## Sr3InO (Pm-3m), -1% biaxial strain in the (001) plane
DFT (PBEsol) results
lowest optical phonon frequency at Γ (imaginary shown as negative): 83.28 1/cm
phonon-limited basal-plane resistivity at 300 K: 86.10 micro-ohm cm
c-axis resistivity due to electron-phonon scattering at 300 K: 94.48 micro-ohm cm
EPC constant λ: 0.511
conduction-electron mean free path at 300 K: 3.402 nm

## ZrGeO4 (I41/a)
PET-OMAD-S (machine-learned potential) results
lowest optical phonon frequency at Γ (imaginary shown as negative): 159.0 1/cm